First-principles data

formula	space group	system	theory	remark	density of states within about 0.2 eV of the Fermi level [states/eV per atom]
orthorhombic NbMo(010)	Cmmm, orthorhombic	13.6 Å thick film	LDA	-	0.798
orthorhombic PtCu5(010)	Cmmm, orthorhombic	21.5 Å thick film	r²SCAN	doubtful: the k-mesh, or the interpolation on it, may be too coarse	0.328